Calculated properties

Within DFT-HSE06, FeCd2Ag (P4/mmm) ((001) biaxial strain, ε = +2%) (remark: doubtful) is found to have a volume of 18.4 Å³/atom.